First-principles data

With r2SCAN, we obtain for one H atom captured in an O vacancy in a-InMgZnO_x (In:Mg:Zn = 3:1:2) (q = -1, d(H–Zn) = 1.59, 1.81 Å, d(H–Mg) = 2.22 Å, nearest H···O = 2.36 Å) (remark: a learned potential made the glass; this method's wavenumbers just missed their lab check) a top harmonic frequency among the H vibrations of 1765 1/cm and a Bader charge of the hydrogen atom of -0.51 e.
Calculations on interstitial H in amorphous Sn-Zn oxide (Sn:Zn = 2:1) (charge -1, with H bonded to Zn at 1.75 Å, Sn at 1.85 Å, and 2.45 Å from the nearest O) with r2SCAN (remark: a learned potential made the glass; this method's wavenumbers just missed their lab check) yield a top harmonic frequency among the H vibrations of 1628 1/cm and a Bader charge of the hydrogen atom of -0.44 e.
With r2SCAN, we obtain for interstitial H in amorphous In-Sn-Zn oxide (In:Sn:Zn = 3:1:2) (charge -1, with H bonded to Zn at 1.79 Å, In at 1.80 Å, and 2.46 Å from the nearest O) (remark: a learned potential made the glass; this method's wavenumbers just missed their lab check) a top harmonic frequency among the H vibrations of 1544 1/cm and a Bader charge of the hydrogen atom of -0.42 e.
With r2SCAN, we obtain for one H sitting in an O vacancy of amorphous In-Si oxide having In:Si = 5:1 (two H–In bonds (1.84 Å, 1.90 Å), first O neighbour of H at 2.69 Å, defect in the +1 charge state) (remark: a learned potential made the glass; this method's wavenumbers just missed their lab check) a top harmonic frequency among the H vibrations of 1485 1/cm and a Bader charge of the hydrogen atom of -0.41 e.
Calculations on one H atom captured in an O vacancy in a-InWZnO_x (In:W:Zn = 3:1:2) (charge: -1, H–In bond: 1.74 Å, nearest O to H: 2.43 Å) with r2SCAN (remark: a learned potential made the glass; this method's wavenumbers just missed their lab check) yield a top harmonic frequency among the H vibrations of 1700 1/cm and a Bader charge of the hydrogen atom of -0.37 e.